Simulation summary

Q: What does r2SCAN+rVV10 give for monoclinic C5H10ErNO8 (P2_1, #4)?
A: The electron DOS effective mass is 6.1 m0, the conduction band effective density of states N_c at 300 K is 3.8e+20 cm⁻³, the gap to the next-higher conduction band is 0.00 eV, the hole effective mass is 13 m0, the density of states effective mass of holes is 12 m0 and the N_V (300 K) is 1.1e+21 cm⁻³.

Q: What does r2SCAN+U give for orthorhombic CaCo(AsO4)(OH) (P2_12_12_1, #19)?
A: The electron DOS effective mass is 0.50 m0, the conduction band effective density of states N_c at 300 K is 8.9e+18 cm⁻³, the E(next same-spin CB) − E(lowest CB) is 0.27 eV, the hole effective mass is 3.3 m0, the density of states effective mass of holes is 7.5 m0 and the N_V (300 K) is 5.2e+20 cm⁻³.

Task: estimate the r2SCAN+rVV10 result for trigonal GaSiAsTe (P3m1, #156).
Answer: electron DOS effective mass 0.67 m0, conduction band effective density of states N_c at 300 K 1.4e+19 cm⁻³, gap to the next-higher conduction band 0.32 eV, hole effective mass 0.27 m0, density of states effective mass of holes 0.42 m0 and N_V (300 K) 6.8e+18 cm⁻³

Q: What does r²SCAN give for orthorhombic Li3Cu2F7 (Cmc2_1, #36)?
A: The electron DOS effective mass is 17 m0, the conduction band effective density of states N_c at 300 K is 1.7e+21 cm⁻³, the E(next same-spin CB) − E(lowest CB) is 0.00 eV, the hole effective mass is 24 m0, the density of states effective mass of holes is 23 m0 and the N_V (300 K) is 2.7e+21 cm⁻³.

Q: What does r2SCAN+rVV10 give for triclinic C20H10ClFN2O (P-1, #2)?
A: The electron DOS effective mass is 7.4 m0, the conduction band effective density of states N_c at 300 K is 5.1e+20 cm⁻³, the gap to the next-higher conduction band is 0.14 eV, the hole effective mass is 9.0 m0, the density of states effective mass of holes is 6.1 m0 and the N_V (300 K) is 3.8e+20 cm⁻³.

Task: estimate the r²SCAN result for monoclinic Sr8Mn3N9 (P2_1/c, #14).
Answer: electron DOS effective mass 7.4 m0, conduction band effective density of states N_c at 300 K 5.1e+20 cm⁻³, E(next same-spin CB) − E(lowest CB) 0.00 eV, hole effective mass 3.7 m0, density of states effective mass of holes 3.8 m0 and N_V (300 K) 1.9e+20 cm⁻³

Task: estimate the r²SCAN result for Ba2LuTaO6 (Fm-3m).
Answer: electron DOS effective mass 2.4 m0, conduction band effective density of states N_c at 300 K 9.3e+19 cm⁻³, gap to the next-higher conduction band 0.00 eV, hole effective mass 1.7 m0, density of states effective mass of holes 5.4 m0 and N_V (300 K) 3.2e+20 cm⁻³

Task: estimate the r²SCAN result for Na2PdIrF8 (P-1).
Answer: electron DOS effective mass 19 m0, conduction band effective density of states N_c at 300 K 2e+21 cm⁻³, E(next same-spin CB) − E(lowest CB) 1.01 eV, energy of the opposite-spin conduction band minimum above the CBM 0.98 eV, hole effective mass 23 m0 and density of states effective mass of holes 14 m0

Task: estimate the r²SCAN result for monoclinic In2S3 (indium(III) sulfide) (C2/m, #12).
Answer: electron DOS effective mass 1.4 m0, conduction band effective density of states N_c at 300 K 4.1e+19 cm⁻³, gap to the next-higher conduction band 1.43 eV, hole effective mass 1.3 m0, density of states effective mass of holes 3.2 m0 and N_V (300 K) 1.4e+20 cm⁻³

Q: What does r²SCAN give for monoclinic Cu2NiO2 (C2/c, #15)?
A: The electron DOS effective mass is 1.9 m0, the conduction band effective density of states N_c at 300 K is 6.8e+19 cm⁻³, the E(next same-spin CB) − E(lowest CB) is 0.46 eV, the hole effective mass is 1.5 m0, the density of states effective mass of holes is 1.7 m0 and the N_V (300 K) is 5.8e+19 cm⁻³.

Q: What does r²SCAN give for orthorhombic Ca3MgSn2 (Ibam, #72)?
A: The electron DOS effective mass is 0.68 m0, the conduction band effective density of states N_c at 300 K is 1.4e+19 cm⁻³, the gap to the next-higher conduction band is 0.12 eV, the hole effective mass is 0.89 m0, the density of states effective mass of holes is 1.7 m0 and the N_V (300 K) is 5.7e+19 cm⁻³.

Task: estimate the r²SCAN result for monoclinic AlPO4·2H2O (P2_1/c, #14).
Answer: electron DOS effective mass 0.51 m0, conduction band effective density of states N_c at 300 K 9e+18 cm⁻³, gap to the next-higher conduction band 1.54 eV, hole effective mass 3.1 m0, density of states effective mass of holes 4.4 m0 and N_V (300 K) 2.3e+20 cm⁻³

Task: estimate the r2SCAN+rVV10 result for WMoSe3S (P-6m2).
Answer: electron DOS effective mass 0.95 m0, conduction band effective density of states N_c at 300 K 2.3e+19 cm⁻³, gap to the next-higher conduction band 0.60 eV, hole effective mass 0.92 m0, density of states effective mass of holes 0.87 m0 and N_V (300 K) 2e+19 cm⁻³

Task: estimate the r²SCAN result for orthorhombic SrCu2S2 (Fddd, #70).
Answer: electron DOS effective mass 0.23 m0, conduction band effective density of states N_c at 300 K 2.7e+18 cm⁻³, gap to the next-higher conduction band 0.03 eV, hole effective mass 0.64 m0, density of states effective mass of holes 0.57 m0 and N_V (300 K) 1.1e+19 cm⁻³

Q: What does r2SCAN+U give for trigonal AlVWO6 (P-31c, #163)?
A: The electron DOS effective mass is 5.1 m0, the conduction band effective density of states N_c at 300 K is 2.9e+20 cm⁻³, the E(next same-spin CB) − E(lowest CB) is 0.53 eV, the hole effective mass is 4.6 m0, the density of states effective mass of holes is 9.0 m0 and the N_V (300 K) is 6.8e+20 cm⁻³.

Q: What does r²SCAN give for La2ZnSnS5 (Cmc21)?
A: The electron DOS effective mass is 1.3 m0, the conduction band effective density of states N_c at 300 K is 3.6e+19 cm⁻³, the gap to the next-higher conduction band is 0.26 eV, the hole effective mass is 1.0 m0, the density of states effective mass of holes is 1.5 m0 and the N_V (300 K) is 4.8e+19 cm⁻³.

Q: What does r²SCAN give for monoclinic NaGe(CO3)(PO4) (P2_1/m, #11)?
A: The electron DOS effective mass is 0.71 m0, the conduction band effective density of states N_c at 300 K is 1.5e+19 cm⁻³, the gap to the next-higher conduction band is 0.90 eV, the hole effective mass is 31 m0, the density of states effective mass of holes is 35 m0 and the N_V (300 K) is 5.1e+21 cm⁻³.

Task: estimate the r2SCAN+rVV10 result for Rb2NaUSe4 (P2/m).
Answer: electron DOS effective mass 11 m0, conduction band effective density of states N_c at 300 K 9.7e+20 cm⁻³, E(next same-spin CB) − E(lowest CB) 0.00 eV, hole effective mass 2.1 m0, density of states effective mass of holes 3.0 m0 and N_V (300 K) 1.3e+20 cm⁻³

Q: What does r2SCAN+U give for SrCr3Ti4O12 (Im-3)?
A: The electron DOS effective mass is 1.1 m0, the conduction band effective density of states N_c at 300 K is 3e+19 cm⁻³, the E(next same-spin CB) − E(lowest CB) is 0.06 eV, the hole effective mass is 6.3 m0, the density of states effective mass of holes is 11 m0 and the N_V (300 K) is 9.4e+20 cm⁻³.

Task: estimate the r2SCAN+rVV10 result for triclinic C12H16NiS8 (P1, #1).
Answer: electron DOS effective mass 2.4 m0, conduction band effective density of states N_c at 300 K 9.1e+19 cm⁻³, gap to the next-higher conduction band 1.07 eV, hole effective mass 0.56 m0, density of states effective mass of holes 1.1 m0 and N_V (300 K) 2.7e+19 cm⁻³

Q: What does r2SCAN+rVV10 give for monoclinic RbAuPSe2S (C2/m, #12)?
A: The electron DOS effective mass is 0.74 m0, the conduction band effective density of states N_c at 300 K is 1.6e+19 cm⁻³, the gap to the next-higher conduction band is 0.47 eV, the hole effective mass is 0.89 m0, the density of states effective mass of holes is 1.7 m0 and the N_V (300 K) is 5.5e+19 cm⁻³.

Task: estimate the r²SCAN result for rhombohedral Be2(BO3)I (R-3c, #167).
Answer: electron DOS effective mass 1.6 m0, conduction band effective density of states N_c at 300 K 5.3e+19 cm⁻³, gap to the next-higher conduction band 0.00 eV, hole effective mass 1.9 m0, density of states effective mass of holes 2.6 m0 and N_V (300 K) 1.1e+20 cm⁻³

Task: estimate the r²SCAN result for orthorhombic MnGa2PuO8 (Cmmm, #65).
Answer: electron DOS effective mass 1.2 m0, conduction band effective density of states N_c at 300 K 3.1e+19 cm⁻³, E(next same-spin CB) − E(lowest CB) 0.35 eV, energy of the opposite-spin conduction band minimum above the CBM 0.75 eV, hole effective mass 1.9 m0 and density of states effective mass of holes 1.7 m0

Task: estimate the r2SCAN+rVV10 result for rhombohedral KAg2AsBr6 (R3, #146).
Answer: electron DOS effective mass 0.99 m0, conduction band effective density of states N_c at 300 K 2.5e+19 cm⁻³, gap to the next-higher conduction band 0.36 eV, hole effective mass 1.5 m0, density of states effective mass of holes 4.9 m0 and N_V (300 K) 2.7e+20 cm⁻³

Task: estimate the r2SCAN+U result for BiCr2SbO8 (Cmmm).
Answer: electron DOS effective mass 0.71 m0, conduction band effective density of states N_c at 300 K 1.5e+19 cm⁻³, E(next same-spin CB) − E(lowest CB) 1.23 eV, hole effective mass 7.2 m0, density of states effective mass of holes 10 m0 and N_V (300 K) 8.4e+20 cm⁻³

Q: What does r²SCAN give for orthorhombic BaPtO2 (Cmcm, #63)?
A: The electron DOS effective mass is 0.74 m0, the conduction band effective density of states N_c at 300 K is 1.6e+19 cm⁻³, the gap to the next-higher conduction band is 0.80 eV, the hole effective mass is 0.85 m0, the density of states effective mass of holes is 7.5 m0 and the N_V (300 K) is 5.2e+20 cm⁻³.

Task: estimate the r2SCAN+U result for triclinic Zn9Mn3(PO4)8 (P-1, #2).
Answer: electron DOS effective mass 0.34 m0, conduction band effective density of states N_c at 300 K 4.9e+18 cm⁻³, E(next same-spin CB) − E(lowest CB) 1.15 eV, energy of the opposite-spin conduction band minimum above the CBM 0.04 eV, hole effective mass 33 m0 and density of states effective mass of holes 11 m0

Task: estimate the r2SCAN+U+rVV10 result for monoclinic FrCrBr3 (C2/m, #12).
Answer: electron DOS effective mass 3.3 m0, conduction band effective density of states N_c at 300 K 1.5e+20 cm⁻³, E(next same-spin CB) − E(lowest CB) 2.19 eV, energy of the opposite-spin conduction band minimum above the CBM 0.12 eV, hole effective mass 5.2 m0 and density of states effective mass of holes 7.1 m0

Task: estimate the r²SCAN result for tetragonal Na5Dy4Si4O16F (I-4, #82).
Answer: electron DOS effective mass 0.51 m0, conduction band effective density of states N_c at 300 K 9e+18 cm⁻³, gap to the next-higher conduction band 1.05 eV, hole effective mass 9.3 m0, density of states effective mass of holes 12 m0 and N_V (300 K) 1e+21 cm⁻³

Task: estimate the r2SCAN+U result for rhombohedral MnZrF6 (manganese hexafluorozirconate) (R-3, #148).
Answer: electron DOS effective mass 35 m0, conduction band effective density of states N_c at 300 K 5.2e+21 cm⁻³, E(next same-spin CB) − E(lowest CB) 0.00 eV, hole effective mass 24 m0, density of states effective mass of holes 23 m0 and N_V (300 K) 2.7e+21 cm⁻³

Q: What does r²SCAN give for monoclinic Sr2PdSn2O8 (C2/m, #12)?
A: The electron DOS effective mass is 2.8 m0, the conduction band effective density of states N_c at 300 K is 1.2e+20 cm⁻³, the gap to the next-higher conduction band is 0.31 eV, the hole effective mass is 14 m0, the density of states effective mass of holes is 18 m0 and the N_V (300 K) is 1.8e+21 cm⁻³.

Q: What does r2SCAN+rVV10 give for monoclinic BeGa2I4 (Cm, #8)?
A: The electron DOS effective mass is 1.1 m0, the conduction band effective density of states N_c at 300 K is 3e+19 cm⁻³, the gap to the next-higher conduction band is 0.57 eV, the hole effective mass is 0.82 m0, the density of states effective mass of holes is 0.93 m0 and the N_V (300 K) is 2.2e+19 cm⁻³.